Task: estimate the r²SCAN result for LiNiIn2 (space group Fm-3m, no. 225).
Answer: calculated density 7.64 g/cm3, energy relative to competing phases 22 meV atom⁻¹, cohesive energy of the solid 3.03 eV/atom and N(EF) 0.25 per eV per atom

Task: estimate the PBEsol result for KAcO2 (space group P6_3/mmc, no. 194).
Answer: calculated density 6.22 g/cm3